Simulation summary

We ran DFT (LDA) on the (001) surface of Ti2VC3 in Immm (4.5 Å film) (remark: doubtful: it includes the strain energy of another functional's geometry) and found that its γ_surf is 4.18 J m⁻². When the point defect Oᵢ[0] in Hf1 N4 Nb3 in P6̄m2 (32-atom cell, μi = μi(pure element)) is calculated with DFT-PBEsol, the formation energy E_f is 1.26 eV. When the (100) facet of Al1 As3 In2 in I4̄m2 (10.5 Å thick film) is calculated with DFT-PBE, the calculated Eg^dir is 0.890 eV. When the (11-20) surface of Al4P2AsSb in R3m (4.1 Å film) is calculated with DFT-PBE, the E_vac − E_CBM is 3.69 eV. We ran DFT-PBEsol on the point defect P_Ge (site 3 of 5) in C1 Ge5 Si3 Sn3 in P3m1 (substitution level 1/15) and found that its substitution energy E_sub is 0.52 eV. When a neutral Sn vacancy (site 2 of 2) in SnGe2 in P3m1 (24-atom cell, Ge-rich) is calculated with DFT-PBEsol, the formation energy E_f is 1.91 eV. Experimentally, K3B2Ta3O12 (P-62m) has a band gap of 4.0 eV (powder, polymerisable complex gel synthesis). We ran B3LYP on K3B2Ta3O12 in P-62m and found that its calculated band-gap energy is 4.50 eV. When the point defect V_B[0] in B2 Mn1 in P6/mmm (periodic cell with 24 atoms) is calculated with WC, the density of states within about 0.4 eV of the Fermi energy is 0.332 states/eV per atom, the total magnetization of the cell is 0.000 Bohr magnetons and the highest spin moment of any atom is 2.002 Bohr magnetons.